formula & case & functional & remark & adsorption energy (negative if bound) [eV] \\
\hline
Al(CH3)2Cl adsorbed on Al-terminated θ-CuAl2(001) precovered with 1.1 iPr-amd per nm² & 1.83 nm² cell, iPr-amd: N,N'-diisopropylacetamidinate & optB88-vdW//rev-vdW-DF2 & the same calculation in rev-vdW-DF2 missed its lab check on clean surfaces & -1.49 \\